Crystal	Space group	System	Theory	Remark	Result
hexagonal NiAuBa₂Sb₂	P6̄m2	-	HSE12	-	electronic DOS in a window of about ±0.2 eV centered on the Fermi energy 0.212 states/eV per atom; Hill shear modulus 22.25 GPa; Hill-averaged Young's modulus 58.51 GPa; C11 95.51 GPa; C12 64.27 GPa; C13 24.67 GPa
CrOF2	C2/c	-	r2SCAN	-	calculated energy gap 0.0 eV
tetragonal Co₄WNb₅	P4/mmm	+1.5% uniaxial strain along [001]	SOGGA	-	calculated energy gap 0.0 eV
tetragonal Ir₅MnV₄	P4/mmm	-	optB88-vdW	doubtful: the result may owe much to the strain of another method's geometry	electronic DOS in a window of about ±0.2 eV centered on the Fermi energy 1.207 states/eV per atom; degree of spin polarisation around EF 3.62 %; largest on-site spin moment 3.356 Bohr magnetons
hexagonal MgTa₄C₂As	P6̄m2	-	HSE06	-	C33 271.5 GPa; C44 127.4 GPa; isotropic Poisson ratio (VRH) 0.207; vL (polycrystal) 5.195 km/s; speed of sound (shear waves, polycrystal) 3.158 km/s; Debye temperature from elastic wave velocities 422.0 K
rhombohedral ordered Hg₀.₄Zn₀.₆S	R3m	-	PET-OMAD-S (machine-learned potential)	-	C44 22.17 GPa; isotropic Poisson ratio (VRH) 0.337; vL (polycrystal) 4.125 km/s; speed of sound (shear waves, polycrystal) 2.045 km/s; Debye temperature from elastic wave velocities 245.8 K
Pd3PtNi6	Pm	Pm order with 18% unlike pairs	HISS	doubtful: it includes the strain energy of another functional's geometry	total energy with respect to the Pm configuration with 54% unlike-atom pairs -11.55 meV atom⁻¹
tetragonal Ag₂Nb₅	I4/mmm	-	MGGAC	-	electronic DOS in a window of about ±0.2 eV centered on the Fermi energy 0.831 states/eV per atom
Au2Cu3NiGa2	Amm2	-	MS-PBEl	doubtful: it includes the strain energy of another functional's geometry	heat of formation -0.1 eV atom⁻¹
GaAl3P2Sb2	Amm2	-1% uniaxial strain along [001]	HSE06	-	volume 24 Å³ per atom
orthorhombic Pb₃MgSe₂Te₂	Cmmm	-	HSE06	-	calculated Eg^dir 0.786 eV
Cd3HgS4	Amm2	-	LDA	-	calculated Eg^dir 0.882 eV